Computed values

HSE run on BLiMgN₂ in I-4m2 finished: theoretical band gap = 3.84 eV